[r²SCAN] ScFe2Ge2 (space group Pbcm): energy above the convex hull = 42 meV/atom, cohesive energy Ec = 4.59 eV atom⁻¹, ρ_calc = 6.92 g cm⁻³
[r²SCAN] RbHf2(PO4)3 (space group R-3c): ⟨q_Bader⟩(Rb) = 0.91 e, ⟨q_Bader⟩(Hf) = 2.86 e, ⟨q_Bader⟩(P) = 3.92 e, ⟨q_Bader⟩(O) = -1.53 e
[r²SCAN] NiRh4Cu (space group P4/mmm): ε″ (interband, 0.5 eV) = 182, ε″ (interband, 0.75 eV) = 106, ε″ (interband, 1 eV) = 76, ε″ (interband, 1.25 eV) = 53, ε″ (interband, 1.5 eV) = 40, ε″ (interband, 2 eV) = 27
[r²SCAN] YPtSn3 (space group Cmmm): volume = 24.8 A^3/atom
[r2SCAN + spin-orbit coupling] Cs2BaV2O7 (space group R-3m): VB spin splitting = 0.00 meV, valence-band linear Rashba/Dresselhaus spin-splitting coefficient = 0.00 eV Å, spin-orbit-induced spin splitting in the conduction band = 0.00 meV, CB spin-splitting coefficient α = 0.00 eV Å
[r²SCAN] Pt6AuGa (space group P4/mmm): E_form = -0.18 eV atom⁻¹
[r2SCAN+U+rVV10] nickelbischofite (NiCl2·6H2O): per-atom electron population of the occupied Ni(3d) states = 8.2, occupied Ni 3d band center relative to the valence band maximum = -2.10 eV, per-atom electron population of the occupied O(2p) states = 5.0, occupied O 2p band center relative to the valence band maximum = -4.18 eV, per-atom electron population of the occupied H(1s) states = 0.4, occupied H 1s band center relative to the valence band maximum = -6.96 eV
[r²SCAN] Dy6Mn23 (space group Fm-3m): C11 = 146 GPa, C12 = 29.6 GPa, C44 = 61.3 GPa
[r²SCAN] Rh7Bi4S4 (space group C2/m): C46 = -5.6 GPa
[r²SCAN] Y5CoIn2 (space group Pbam): resistivity–mean free path product along the worst axis = 62.4 ×10⁻¹⁶ Ω m²
[r²SCAN] BaPdPtAl (space group R3m): calculated Eg = 0.00 eV
[HSE] KHg5Cl11 (space group C2/m): calculated Eg = 3.88 eV
[r2SCAN+rVV10] Cs6TaP4 (space group P63mc): DOS(EF) (with SOC) = 0.67 per eV per atom
[r²SCAN] Sc2Co5GeB2 (space group P4/mbm): DOS at EF = 0.26 per eV per atom
[r2SCAN+rVV10] Sn4AsSe3 (space group I4/mmm): principal component of the electric field gradient at the arsenic site = -4.51 ×10²¹ V/m², As-site field-gradient asymmetry parameter = 0.00, magnitude of the As quadrupole coupling constant = 33.9 MHz, As NQR frequency ν_NQR (highest line) = 16.9 MHz
[r²SCAN] Li5AgS3 (space group C2/c): effective mass of electrons = 0.37 m₀